We ran r2SCAN on cubic BN (F-43m) with Mg at 6.25% of the B positions and a dopant density of 5.3 × 10²¹ /cm³ (periodically doped with neutral impurities, r2SCAN cell parameters from before doping) (remark: not checked against measurements) and found that its difference in Fermi level depth in the valence band (with SOC minus without, undoped host, rigid bands, equal hole count) is 0.007 eV.

We ran G0W0@ωB97X-D3(BJ)//ωB97X-D3(BJ) on gaseous Fe(OH) (name: hydroxoiron) (remark: not checked against measurements; a ground state's spin is unsure) and found that its binding energy of occupied level 1 counted down from the HOMO, degenerate levels counted once is 7.6 eV, its binding energy of occupied level 2 counted down from the HOMO, degenerate levels counted once is 9.5 eV, its binding energy of occupied level 3 counted down from the HOMO, degenerate levels counted once is 10.9 eV, its binding energy of occupied level 4 counted down from the HOMO, degenerate levels counted once is 11.1 eV, its binding energy of occupied level 5 counted down from the HOMO, degenerate levels counted once is 11.2 eV and its binding energy of occupied level 6 counted down from the HOMO, degenerate levels counted once is 11.5 eV.

We ran HISS on the Cl_O defect in cuprite (cuprous oxide) (spin magnetic moments of 0 and 1 μB in charge states +1 and 0, respectively) (remark: it has rearranged away from the named sites; one charge is never the lowest (negative U); from an extrapolated curve; such values missed their lab check) and found that its structural relaxation energy of the q = 0 state from the atomic positions of the q = +1 state is 0.76 eV.

When a single Na adatom on the Ir(111) surface is calculated with r2SCAN+rVV10, the nearest Ir neighbor distance at the minimum-energy binding site is 3.00 angstrom, the perpendicular height over the clean surface's highest atom, in the most favorable site is 2.55 angstrom, the Bader charge at the preferred adsorption site is 0.87 e, the absolute Hirshfeld spin moment of the adatom at its most stable site is 0.00 μ_B and the relative energy of the hcp site with respect to the fcc site is -0.008 eV.

When an isolated F adatom on a freestanding 2H-phase MoS2 monolayer biaxially stretched by 4% is calculated with HSE06 (remark: depends on the cell's size; not checked against measurements), the binding energy of the free neutral atom to the sheet (positive if bound) is 1.18 eV.

We ran HSE06 on C_B-Mg_B in zinc-blende boron nitride (charge +1, spin 1/2, about Cs symmetry, nucleus: C with 4 N at 1.44 to 1.52 Å, part of the defect, 4.3 Å from the atom with the most spin) and found that its principal ¹³C hyperfine coupling constant of smallest magnitude is 0.24 MHz, its ¹³C hyperfine principal value A_2 (intermediate in magnitude) is -0.65 MHz, its largest-magnitude principal value of the ¹³C hyperfine tensor is -0.68 MHz and its core-polarization correction to the ¹³C Fermi-contact hyperfine coupling is -0.17 MHz.

We ran r2SCAN on the 12 O atoms (those within 4 Å of the defect) at an O vacancy (charge +2; the missing O was bonded to 2 In and 2 Zn; nearest metals In at 2.0 Å, In at 2.2 Å, Zn at 2.6 Å, Zn at 2.9 Å and Zn at 3.1 Å) in amorphous multicomponent oxide with In, Ga and Zn cations in a mole ratio of 3:1:1 (remark: not checked against measurements; a learned potential made the glass; includes a lasting rearrangement of the glass; without the cell's charged background, about 0.2 eV higher per unit of positive charge) and found that its mean initial-state chemical shift in O 1s binding energy with respect to the same sites in the defect-free host is 0.25 eV.

We ran r2SCAN on HSE06 geometries on In_Hf-Ti_Hf in monoclinic hafnium oxide (charge 0, spin 1/2, about C1 symmetry, nucleus: O with 1 Ti at 2.05 Å, 1 Hf at 2.21 Å and 1 In at 2.34 Å, with the most spin) (remark: a lower, rearranged state exists) and found that its ¹⁷O C_Q is -12.5 MHz and its spin density integrated over the atom's Voronoi cell is 0.761 electrons.

We ran HSE06-D3(BJ)//r2SCAN+rVV10 with a ωB97M-V cluster correction on the reaction N-H* + SiH3(NiPr2) → N-SiH3* + HNiPr2 (first ligand exchange) on Si(100)-(2×1), with one NH2 and one H on each dimer, and every NH2 on the same side of the row (1.18 nm² cell) (remark: not checked against measurements) and found that its reactant adsorption energy (negative if bound) is -0.50 eV, its reaction energy after byproduct desorption, relative to the separated reactants is -0.36 eV, its ΔE (separated reactants → adsorbed products, before desorption) is -0.94 eV and its energy cost of releasing the product molecule from the surface into the gas phase is 0.58 eV.

When a bilayer of H-MoSeTe (Se-Mo-Te from the bottom) sliding from AbA BcB to AbA CaC stacking (sites lettered from the bottom, anions in capitals) is calculated with r2SCAN+rVV10 (remark: not checked against measurements), the barrier height ΔE for sliding out of the AbA CaC registry is 12.95 meV per unit cell and the peak interlayer shear stress (out of AbA BcB stacking) is 490 MPa.

We ran optB88-vdW//rev-vdW-DF2 on adsorbed Si2H6 on Si-terminated NiSi2(111) carrying 8.7 pre-adsorbed Cl per nm² (slab area 1.15 × 10⁻¹⁴ cm² per cell) (remark: the same calculation in rev-vdW-DF2 missed its lab check on clean surfaces; the surface itself rearranges) and found that its surface binding energy of the adsorbate, E_b (negative if bound) is -0.37 eV and its adsorption energy penalty vs. the clean surface (positive = weaker binding) is 0.07 eV.

When polar orthorhombic (Pca21) Hf0.5Zr0.5O2 with Mg on 6.25% of the cation sites and Ta on 12.5% of the cation sites (stress-free, one quasi-random Hf13Zr13Ta4Mg2O64 cell) is calculated with r2SCAN+rVV10, the average clamped static dielectric constant is 23.7, the ε_11^S (static, a = long axis) is 20.8, the static dielectric constant along b at fixed strain is 25.6 and the static dielectric constant parallel to the polarization axis c at constant strain is 24.7.

When an Al atom (bonded to 3 O at 1.84 to 1.87 Å; 1.6 Å from the defect's centre; 3.6 Å into the amorphous Al2O3 from the electrode's outer plane) at an O vacancy (2.2 Å into the amorphous Al2O3 from the electrode's outer plane) in a stack of amorphous Al2O3 sandwiched between TiN(001) electrodes is calculated with r2SCAN ΔSCF (remark: atoms' shifts narrowly missed their lab check; one small model of the interface; the stack has a lower, rebuilt form; the oxide's binding energies are probably too high), the Al 2p XPS peak position in binding energy (E_F = 0, calibrated to one measured peak) is 75.33 eV.

We ran rev-vdW-DF2 on an ordered monolayer of the phosphonic acid C11H23O3P (R-PO(OH)2 → RPO3H* + H*, R = undec-10-enyl, H* on a surface anion) on pristine anatase TiO2(101) (5.17 × 10¹⁴ molecules/cm², 2 per cell) (remark: this kind of calculation missed its lab check; protons moved, so the layer isn't quite the equation's product) and found that its monolayer thickness (top atom of the uncoated surface to top atom of the molecules, excluding H) is 15.5 angstrom.

We ran HSE06 on r2SCAN geometries on a Zn atom (bonded to 4 O; 3.61 Å from the defect) at an O vacancy (charge 0; the missing O was bonded to 1 Ga and 2 Zn; nearest metals Ga at 1.5 Å, Zn at 1.5 Å, Zn at 2.2 Å, Zn at 3.2 Å and Zn at 3.6 Å) in amorphous Ga-Zn-O with Ga:Zn = 1:5 (remark: such values missed their lab check; a learned potential made the glass) and found that its ⁶⁷Zn C_Q is -27.8 MHz.

We ran r2SCAN on Hf at the Σ13 (431)[-111] symmetric tilt grain boundary in bcc Mo (replacing Mo at the most compressed boundary site, coverage of one solute atom per 1.01 nm²) (remark: this method missed its lab check) and found that its impurity segregation energy with respect to the substitutional position in bulk Mo (negative = attractive) is 0.63 eV.

We ran HSE06 on r2SCAN geometries on an O atom (bonded to 2 In and 1 Ga; to 3 In and 1 Ga without the defect; 2.38 Å from the defect) at an O vacancy (charge +2; the missing O was bonded to 2 In, 1 Ga and 1 Zn; nearest metals In at 2.0 Å, Ga at 2.1 Å, In at 2.6 Å, Zn at 2.8 Å and Zn at 3.2 Å) in amorphous multicomponent oxide with In, Ga and Zn cations in a mole ratio of 3:1:2 (remark: such values missed their lab check; a learned potential made the glass; includes a lasting rearrangement of the glass) and found that its ¹⁷O NMR quadrupolar coupling parameter C_Q is 2.53 MHz.

When gaseous GaO(OH) (name: hydroxooxogallium) is calculated with G0W0@ωB97X-D3(BJ)//ωB97X-D3(BJ) (remark: not checked against measurements), the binding energy of occupied level 2 counted down from the HOMO, degenerate levels counted once is 12.1 eV, the binding energy of occupied level 3 counted down from the HOMO, degenerate levels counted once is 13.5 eV, the binding energy of occupied level 4 counted down from the HOMO, degenerate levels counted once is 14.6 eV, the binding energy of occupied level 5 counted down from the HOMO, degenerate levels counted once is 18.3 eV, the binding energy of occupied level 6 counted down from the HOMO, degenerate levels counted once is 25.6 eV and the binding energy of occupied level 7 counted down from the HOMO, degenerate levels counted once is 28.0 eV.

We ran PW6B95-D3(BJ)//ωB97X-D3(BJ) on the reaction of SiH(CH3)3 with H2 to form SiH2(CH3)2 and CH4 in the gas phase and found that its molar reaction enthalpy Δ_rH at T = 298 K is -15.3 kJ/mol.

When gaseous Hf(allyl)(NMe2)3⁺ (doublet, cation of: (allyl)tris(dimethylamido)hafnium) is calculated with ωB97X-D3(BJ), the Hirshfeld partial charge on hafnium is 0.67 e, the Hirshfeld partial charge on the allyl moiety is 0.06 e, the lowest net charge (Hirshfeld) on an individual dimethylamide ligand is -0.03 e, the highest net Hirshfeld charge of any dimethylamide ligand is 0.33 e, the Hirshfeld ρ_s(Hf) is -0.01 and the net Hirshfeld spin on the allyl (C3H5) group is 0.10.

We ran PBEsol ΔSCF on HSE06 geometries on an O atom (bonded to 2 Al at 1.71 to 1.75 Å and 1 In at 2.16 Å; 2.9 Å from the defect's centre; 0.9 Å into the amorphous In3GaZn2O8 from the interface) at an O vacancy (charge +2; 1.2 Å into the amorphous Al2O3 from the interface) in a stack of amorphous Al2O3 on amorphous In3GaZn2O8 (remark: atoms' shifts narrowly missed their lab check; one small model of the interface; includes a wider rearrangement of the stack) and found that its defect-induced shift in the O 1s binding energy of the same atom is 0.63 eV, its initial-state O 1s binding energy shift relative to the same atom in the defect-free structure is 0.66 eV and its contribution of final-state screening to the oxygen 1s XPS shift compared with the same atom without the defect is -0.03 eV.

We ran r2SCAN with semicore states on an O atom (bonded to 4 In at 2.14 to 2.50 Å) in amorphous multicomponent oxide with In, Ga and Zn cations in a mole ratio of 10:1:1 (melt-quench model no. 5, without defects) (remark: such values missed their lab check; a learned potential made the glass) and found that its ¹⁷O NMR quadrupolar coupling parameter C_Q is 4.10 MHz.

When an O atom (neighbours Zn at 1.97 Å (which has 4 O), Zn at 1.98 Å (4 O), Zn at 1.99 Å (4 O), In at 2.10 Å (5 O); 3.58 Å from the defect) at an O vacancy (charge +2; the missing O was bonded to 1 In and 2 Zn; nearest metals In at 2.1 Å, Zn at 2.3 Å, Zn at 2.4 Å, Zn at 3.1 Å and Zn at 3.1 Å) in amorphous In-Zn-O with In:Zn = 1:5 (broadened by 1 eV, energy scale aligned to the experimental peak of ZnO) is calculated with r2SCAN with a full core hole (remark: not checked against measurements; a learned potential made the glass), the maximum cross-section σ_max of the 1st of 2 O K-edge absorption peaks is 0.78 Mb and the O K-edge XAS peak cross-section (peak 2 of 2) is 1.27 Mb.

When the reaction Ga* + 3 F* + 2 CH3OH(g) → Ga vacancy + GaF(OCH3)2(g) + 2 HF(g) at a top Ga atom (originally bonded to 6 F) on GaF3(01-12) (6-fold coordinated site) (periodic surface cell, 2.01 nm² in area) is calculated with RPBE//r2SCAN+rVV10 (remark: r2SCAN+rVV10 missed its lab check on which materials etch), the overall energy of reaction per atom etched is 2.63 eV.

When interstitial B inside the layer in free-standing monolayer 1T-SnS2 is calculated with r2SCAN+rVV10 + spin-orbit coupling (remark: depends on the cell's size; a carrier spreads over the cell; such values missed their lab check), the (+/0) defect level above the top of the valence band is 1.51 eV, the (+/0) defect level below the bottom of the conduction band is 0.45 eV and the position of the +1/0 defect transition level relative to E_vac is -5.60 eV.

When cyclo[CH2CH2CH2CHCH] adsorbed on Al-terminated Ni2Al3(10-11) is calculated with r2SCAN+rVV10//rev-vdW-DF2 (remark: the same calculation in rev-vdW-DF2 missed its lab check), the surface binding energy of the adsorbate, E_b (negative if bound) is -1.71 eV and the reaction energy of formation from gaseous CH4 and gaseous H2 is 3.72 eV.

When V_Ge near the pseudomorphic Ge/Si(001) interface (Δz = 2.2 Å into Ge from interface 1, site with coordination 4 (all Ge)) is calculated with HISS (remark: one site in one model; the same calculation in HSE06 missed its lab check), the energy of the 0/-1 charge transition level above the valence-band maximum of germanium is 0.18 eV and the energy of the -1/-2 charge transition level above the valence-band maximum of germanium is 0.52 eV.

When gaseous Zr(NH2)2(NMe2)2 (name: diamidobis(dimethylamido)zirconium) is calculated with G0W0@ωB97X-D3(BJ)//ωB97X-D3(BJ) (remark: not checked against measurements), the binding energy of occupied level 7 counted down from the HOMO, degenerate levels counted once is 12.9 eV, the binding energy of occupied level 8 counted down from the HOMO, degenerate levels counted once is 13.7 eV, the binding energy of occupied level 9 counted down from the HOMO, degenerate levels counted once is 14.9 eV, the binding energy of occupied level 10 counted down from the HOMO, degenerate levels counted once is 15.3 eV, the binding energy of occupied level 11 counted down from the HOMO, degenerate levels counted once is 15.4 eV and the binding energy of occupied level 12 counted down from the HOMO, degenerate levels counted once is 15.6 eV.

We ran RPBE//rev-vdW-DF2 on the dissociation of adsorbed HI into adsorbed H and I on Ru(0001) with 11.8 preadsorbed O atoms per nm² (slab area 1.02 × 10⁻¹⁴ cm² per cell) (remark: the saddle is mainly another motion than the bond's breaking; the reactant is unbound in this method, so this means little) and found that its E_a from the adsorbed reactant is 0.24 eV.

When 2H-WSe2 (P63/mmc) with Re on 12.5% of the W sites (2.0×10²¹ cm⁻³) (bulk layered crystal, periodic array of neutral dopants, at the undoped r2SCAN+rVV10 lattice, site symmetry mm2, no spin-orbit coupling) is calculated with r2SCAN on r2SCAN+rVV10 geometries (remark: not checked against measurements; another form is close in energy, and other methods may prefer it; its carriers are neither clearly free nor bound), the theoretical mean energy of the Re d level in the gap (above the valence band edge) is 1.05 eV, the theoretical bottom of the Re d level in the gap (above the valence band edge) is 0.570 eV, the theoretical top of the Re d level in the gap (above the valence band edge) is 1.44 eV, the filling of the Re d level in the gap is 39 % and the share on Re of the Re d level in the gap is 38 %.

We ran ωB97X-D3(BJ) on the product complex (PC) of the gas-phase ligand-exchange reaction YCl3 + Al(N(CH3)2)3 ⟶ Y(N(CH3)2)Cl2 + Al(N(CH3)2)2Cl (2S+1 = 1) and found that its Al–Cl distance (bond formed in the reaction) is 2.13 angstrom and its MBO(Al–Cl) for the bond formed during the reaction is 1.17.

We ran LDA on La,Sc-codoped polar orthorhombic (Pca2_1) ZrO2 with La on 3.12% and Sc on 3.12% of the cation sites and compensating vacancies on 1.56% of the O sites (fully relaxed Zr30LaScO63 supercell, one special quasi-random structure) (remark: not checked against measurements) and found that its Hill bulk modulus, B_H is 213 GPa and its Hill-averaged shear modulus is 102 GPa.